DFT (r2SCAN) gives ZnCdC2N4 (space group P-3m1) (3 + 3 superlattice) a photon energy at which the absorption coefficient reaches 10 μm⁻¹ of 4.403 eV, a reflectivity at 589 nm of 14.12 %, a real part of the complex refractive index at 589 nm of 2.204, an optical constant k at λ = 589 nm of 0.000, a real part of the complex refractive index at 193 nm of 1.940 and an optical constant k at λ = 193 nm of 1.173.
HSEsol predicts that ST12 silicon has a photon energy at which the absorption coefficient reaches 10 μm⁻¹ of 2.317 eV, a reflectivity at 589 nm of 48.43 %, a real part of the complex refractive index at 589 nm of 5.575, an optical constant k at λ = 589 nm of 0.105, a real part of the complex refractive index at 193 nm of 1.014 and an optical constant k at λ = 193 nm of 2.924. In experiments on Si (Fd-3m), the refractive index is 3.4 (infrared).
hybrid DFT (HSE06) gives ScN (scandium mononitride) (space group P42/mnm) a photon energy at which the absorption coefficient reaches 10 μm⁻¹ of 4.344 eV, a reflectivity at 589 nm of 16.23 %, a real part of the complex refractive index at 589 nm of 2.350, an optical constant k at λ = 589 nm of 0.000, a real part of the complex refractive index at 193 nm of 2.714 and an optical constant k at λ = 193 nm of 1.554. In the lab, ScN (Fm-3m) shows a refractive index of 2.46.
DFT (PBEsol) gives Ga2SSe2 (space group I41md) a photon energy at which the absorption coefficient reaches 10 μm⁻¹ of 2.917 eV, a reflectivity at 589 nm of 24.20 %, a real part of the complex refractive index at 589 nm of 2.931, an optical constant k at λ = 589 nm of 0.115, a real part of the complex refractive index at 193 nm of 1.779 and an optical constant k at λ = 193 nm of 2.125.
hybrid DFT (HSE06) gives LiBSe2 (space group I-42d) a photon energy at which the absorption coefficient reaches 10 μm⁻¹ of 4.600 eV, a reflectivity at 589 nm of 18.56 %, a real part of the complex refractive index at 589 nm of 2.514, an optical constant k at λ = 589 nm of 0.000, a real part of the complex refractive index at 193 nm of 3.037 and an optical constant k at λ = 193 nm of 2.002.
r²SCANh predicts that chalcopyrite copper aluminum sulfide has a photon energy at which the absorption coefficient reaches 10 μm⁻¹ of 4.053 eV, a reflectivity at 589 nm of 18.19 %, a real part of the complex refractive index at 589 nm of 2.488, an optical constant k at λ = 589 nm of 0.000, a real part of the complex refractive index at 193 nm of 2.334 and an optical constant k at λ = 193 nm of 1.014. Measurements on it find a refractive index of 2.4 (chalcopyrite).
PBE0 gives Al2Te3 (space group I41md) a photon energy at which the absorption coefficient reaches 10 μm⁻¹ of 4.082 eV, a reflectivity at 589 nm of 18.19 %, a real part of the complex refractive index at 589 nm of 2.488, an optical constant k at λ = 589 nm of 0.000, a real part of the complex refractive index at 193 nm of 2.473 and an optical constant k at λ = 193 nm of 2.413.
DFT-LDA predicts that Be8CoIrAl2 (space group P-4m2) (1 + 1 superlattice) has a photon energy at which the absorption coefficient reaches 10 μm⁻¹ of 1.093 eV, a reflectivity at 589 nm of 47.26 %, a real part of the complex refractive index at 589 nm of 4.394, an optical constant k at λ = 589 nm of 2.058, a real part of the complex refractive index at 193 nm of 1.799 and an optical constant k at λ = 193 nm of 2.636.
hybrid DFT (HSE06) predicts that MgZnC (space group P4/nmm) (3 + 3 superlattice) has a photon energy at which the absorption coefficient reaches 10 μm⁻¹ of 2.764 eV, a reflectivity at 589 nm of 26.80 %, a real part of the complex refractive index at 589 nm of 3.123, an optical constant k at λ = 589 nm of 0.254, a real part of the complex refractive index at 193 nm of 2.651 and an optical constant k at λ = 193 nm of 2.276.
DFT (r2SCAN) predicts that BaSrCd2Bi2H2 (space group P4mm) (1 + 1 superlattice) has a photon energy at which the absorption coefficient reaches 10 μm⁻¹ of 1.794 eV, a reflectivity at 589 nm of 44.47 %, a real part of the complex refractive index at 589 nm of 4.650, a real part of the complex refractive index at 193 nm of 0.868 and an optical constant k at λ = 193 nm of 1.680.
B3LYP gives Ge4SeSTe2 (space group Pm) (1 + 1 superlattice) a photon energy at which the absorption coefficient reaches 10 μm⁻¹ of 1.725 eV, a reflectivity at 589 nm of 40.99 %, a real part of the complex refractive index at 589 nm of 4.296, an optical constant k at λ = 589 nm of 1.036, a real part of the complex refractive index at 193 nm of 1.532 and an optical constant k at λ = 193 nm of 2.621.
N12-SX gives Rb6TeSe5 (space group P31m) a photon energy at which the absorption coefficient reaches 10 μm⁻¹ of 4.063 eV, a reflectivity at 589 nm of 10.57 %, a real part of the complex refractive index at 589 nm of 1.963, an optical constant k at λ = 589 nm of 0.002, a real part of the complex refractive index at 193 nm of 2.326 and an optical constant k at λ = 193 nm of 0.896.